DFT results

## sulvanite Cu3NbTe4 (space group P-43m)
HSEsol results
E_form: -0.40 eV per atom